First-principles data

With r2SCAN+rVV10, we obtain for the reaction SnCl4 → SnCl3* + Cl* on amorphous HfO2 with 6.7 OH/nm² (1.19 nm² cell) (remark: not checked against measurements; one patch of a glass that a learned potential made) a reaction energy to the adsorbed products, relative to the separated reactants of -1.82 eV.

With optB88-vdW//rev-vdW-DF2, we obtain for the dissociation step Mo(HCl)NCl(ad) → MoNCl(ad) + HCl(ad) on β-Mo2N(001) with mixed Mo/N termination (remark: this method puts whole depositions too far uphill) a reaction energy relative to isolated adsorbed species, without coadsorbate interactions of -0.16 eV.

Calculations on the etch step *RhCl + *Cl → RhCl2(g) (the Rh is an adatom, and takes Cl from the terrace) on Rh(111) with 4.0 Cl per nm² on its terrace (0.99 nm² cell) with r2SCAN+rVV10 (remark: not checked against measurements; r2SCAN+rVV10's magnetism here may be an artefact; the open-shell product is less sure) yield a reaction energy with the separated products as the final state of 3.94 eV, a ΔE_des of the gaseous product of 4.20 eV and a product desorption energy from the most stable adsorption geometry found of 4.46 eV.

With r2SCAN+rVV10, we obtain for the reaction Mo(PhEt)2 → Mo(PhEt)* + PhEt (Mo(PhEt)2 = bis(ethylbenzene)molybdenum) on amorphous SiO2 with 4.1 OH/nm² (1.45 nm² cell) (remark: not checked against measurements; one patch of a glass that a learned potential made; the slab has a lower form) a reaction energy including product desorption, relative to the separated reactants of 1.58 eV.

Calculations on the reaction Hf-O + H2O → Hf-OH + H-O of one molecule with one Hf-O bond in non-crystalline Hf2Si2O5N2 (lowest found in a search over such bonds) with rev-vdW-DF2 on r2SCAN+rVV10 geometries (remark: the same calculation in r2SCAN+rVV10 missed its lab check on reaction energies; a learned potential made the glass; the search is unsure in glasses with a metal; the attacked bond doesn't fully break) yield a ΔrE relative to the infinitely separated molecule and glass, negative if exoergic of -2.25 eV.

Calculations on the reaction cyclo[C(CC)CHCH(O)CHCHCH]* → cyclo[C(CC)CCH(O)CHCHCH]* + H* on Mo(111) with rev-vdW-DF2 (remark: not checked against measurements) yield a reaction energy relative to isolated adsorbed species, without coadsorbate interactions of -0.34 eV.

Calculations on the reaction Si2* → 2 Si* on Si-terminated C54-TiSi2(111) with rev-vdW-DF2 (remark: not checked against measurements; the surface itself rearranges) yield a reaction energy relative to isolated adsorbed species, without coadsorbate interactions of 0.43 eV.

Calculations on the reaction HCl* + O* → OH* + Cl* on Si-terminated tetragonal MoSi2(112) with RPBE//rev-vdW-DF2 (remark: not checked against measurements) yield a reaction energy relative to isolated adsorbed species, without coadsorbate interactions of -1.89 eV.

Calculations on the elementary step HI(ads) + O(ads) → OH(ads) + I(ads) on W(110) with RPBE//rev-vdW-DF2 (remark: not checked against measurements) yield a reaction energy relative to isolated adsorbed species, without coadsorbate interactions of -1.05 eV.

Calculations on the reaction MoO2Cl2 → MoO2Cl* + Cl* at a full inhibitor layer of 3-hexyne (bound by hexyne → C6H9* + ½ H2; 3.0 per nm²), less one molecule per cell, on bare Pt(111) (1.67 nm² cell) with r2SCAN+rVV10 (remark: not checked against measurements) yield a reaction energy to the adsorbed products, relative to the separated reactants of -1.60 eV.

Calculations on the reaction CHCHCCH* → C2H2* + CHC* on Si-terminated IrSi(011) (axes b < a < c) with optB88-vdW//rev-vdW-DF2 (remark: not checked against measurements) yield a reaction energy relative to isolated adsorbed species, without coadsorbate interactions of 1.00 eV.

With r2SCAN+rVV10, we obtain for the etch step (*Si)2(*SiH)SiF + H2O2(g) → (*Si)2SiF(OH) + *SiH(OH) (H2O2 breaking the Si-Si dimer bond) on dimer-reconstructed Si(100)-(2×1) surface with each dimer atom capped by one H (1.18 nm² cell) (remark: not checked against measurements; other bonds change too) a reaction energy ΔEr from the isolated reactants to the product of -5.34 eV.

With RPBE//rev-vdW-DF2, we obtain for the reaction Ru(C6H6)* → Ru(cyclo[CCHCHCHCHCH])* + H* on Ru(10-11) (remark: this method puts whole depositions too far uphill) a reaction energy relative to isolated adsorbed species, without coadsorbate interactions of -0.37 eV.

Calculations on the reaction CH3N* → CH2N* + H* on Cu(111) with RPBE//rev-vdW-DF2 (remark: not checked against measurements) yield a reaction energy relative to isolated adsorbed species, without coadsorbate interactions of 0.41 eV.

Calculations on the reaction CH2N* → CH2* + N* on Si-terminated Mo3Si(110) with RPBE//rev-vdW-DF2 (remark: not checked against measurements) yield a reaction energy relative to isolated adsorbed species, without coadsorbate interactions of 0.36 eV.

With RPBE//rev-vdW-DF2, we obtain for the surface reaction CH3CH(a) → CH2CH(a) + H(a) on the Si termination of TiSi(210) (unit cell axes b < c < a) (remark: not checked against measurements) a reaction energy relative to isolated adsorbed species, without coadsorbate interactions of 0.50 eV.

With rev-vdW-DF2, we obtain for the reaction Ti(NH)I3* + H* → Ti(NH)I2* + HI* on N/Ti-terminated TiN(100) (remark: this method puts whole depositions too far uphill) a reaction energy relative to isolated adsorbed species, without coadsorbate interactions of 1.58 eV.

With r2SCAN+rVV10, we obtain for the reaction Al-O + HCl → Al-Cl + H-O of one molecule with one Al-O bond in amorphous Al2O3 (at one 1.83 Å bond picked as typical, with the attacked Al bonded to 5 O, and the leaving O to 3 Al at angles of 98° and 107° to the bond) (remark: this method missed its lab check on reaction energies; a learned potential made the glass; other bonds change too; the search is unsure in glasses with a metal; the molecule falls apart with no barrier; the attacked bond doesn't fully break) a ΔrE relative to the infinitely separated molecule and glass, negative if exoergic of 3.58 eV.

With RPBE//rev-vdW-DF2, we obtain for the reaction CoCl2* + SiH3* → CoCl* + SiH3Cl* on Si-terminated CoSi2(111) (remark: this method puts whole depositions too far uphill) a reaction energy relative to isolated adsorbed species, without coadsorbate interactions of 0.41 eV.

With RPBE//rev-vdW-DF2, we obtain for the reaction Ir(acac)(CO)2* → Ir(CH3C(O)CC(CH3)O)(CO)2* + H* on Ir(111) (acac: acetylacetonate) (remark: this method puts whole depositions too far uphill) a reaction energy relative to isolated adsorbed species, without coadsorbate interactions of 0.31 eV.

With rev-vdW-DF2, we obtain for the reaction CCCC* → CCC* + C* on Al/Ir-terminated IrAl(110) (remark: not checked against measurements) a reaction energy relative to isolated adsorbed species, without coadsorbate interactions of 0.90 eV.

Calculations on the decomposition of chemisorbed or physisorbed CH2CCCHCHC to surface-bound CHCCCHCHC and H on Ni/Si-terminated NiSi(111) with RPBE//rev-vdW-DF2 (remark: not checked against measurements) yield a reaction energy relative to isolated adsorbed species, without coadsorbate interactions of 0.17 eV.

With optB88-vdW//rev-vdW-DF2, we obtain for the elementary step cyclo[C(CH2CH3)(SiI3)CHCHCHCH]* → C5H4Et* + SiI3* on the silicon-terminated NiSi2(111) surface (remark: not checked against measurements) a reaction energy relative to isolated adsorbed species, without coadsorbate interactions of -1.19 eV.

Calculations on the reaction Si-CH3 + HF → Si-F + CH4 of one molecule with one Si-CH3 bond in amorphous organosilicate dielectric (SiCOH) containing one -CH3 group per silicon atom (simulated as Si22C22O33H66) (mean over 3 typical bonds) with r2SCAN+rVV10 (remark: this method missed its lab check on reaction energies; the glass is a bond-switching model) yield an energy of reaction (referenced to the free gas and pristine glass, with the byproduct desorbed to the gas phase, negative when favorable) of -1.60 eV.